Computed values

- PaLi2S3 in C2/m: r2SCAN shifted to the HSE06 gap theoretical absorption edge offset above Eg 0.03 eV, E_onset (direct absorption, α = 10/μm) 4.43 eV, direct optical absorption coefficient α at λ = 589 nm 6.1 per μm, ideal solar cell efficiency η (thickness L = 0.5 μm, direct absorption) 20.5 %
- CdAg2SiSe2S2 in Fmm2: r2SCAN shifted to the HSE06 gap theoretical absorption edge offset above Eg 0.31 eV, E_onset (direct absorption, α = 10/μm) 3.19 eV, direct optical absorption coefficient α at λ = 589 nm 2.3 per μm, ideal solar cell efficiency η (thickness L = 0.5 μm, direct absorption) 20.7 %
- BaAg2SiTe2Se2 in Fmm2: r2SCAN+rVV10 shifted to the HSE06 gap theoretical absorption edge offset above Eg 0.99 eV, E_onset (direct absorption, α = 10/μm) 2.80 eV, direct optical absorption coefficient α at λ = 589 nm 0.47 per μm, ideal solar cell efficiency η (thickness L = 0.5 μm, direct absorption) 10.6 %
- CuO2F in Pmn2_1: r2SCAN shifted to the HSE06 gap theoretical absorption edge offset above Eg 0.70 eV, E_onset (direct absorption, α = 10/μm) 1.55 eV, direct optical absorption coefficient α at λ = 589 nm 48 per μm, ideal solar cell efficiency η (thickness L = 0.5 μm, direct absorption) 11.2 %
- Tl2InSbBr6 in R3: r2SCAN shifted to the HSE06 gap with spin–orbit coupling theoretical absorption edge offset above Eg 0.03 eV, E_onset (direct absorption, α = 10/μm) 2.56 eV, direct optical absorption coefficient α at λ = 589 nm 0.00 per μm, ideal solar cell efficiency η (thickness L = 0.5 μm, direct absorption) 18.9 %
- CoRbH4 in C2/m: r2SCAN shifted to the HSE06 gap theoretical absorption edge offset above Eg 0.28 eV, E_onset (direct absorption, α = 10/μm) 2.50 eV, direct optical absorption coefficient α at λ = 589 nm 0.00 per μm, ideal solar cell efficiency η (thickness L = 0.5 μm, direct absorption) 14.0 %
- GdKTe2 in R-3m: r2SCAN+rVV10 shifted to the HSE06 gap theoretical absorption edge offset above Eg 0.38 eV, E_onset (direct absorption, α = 10/μm) 2.78 eV, direct optical absorption coefficient α at λ = 589 nm 0.39 per μm, ideal solar cell efficiency η (thickness L = 0.5 μm, direct absorption) 15.7 %
- Tl4S3 in P2_1/c: r2SCAN+rVV10 shifted to the HSE06 gap theoretical absorption edge offset above Eg 0.06 eV, E_onset (direct absorption, α = 10/μm) 1.81 eV, direct optical absorption coefficient α at λ = 589 nm 23 per μm, ideal solar cell efficiency η (thickness L = 0.5 μm, direct absorption) 30.7 %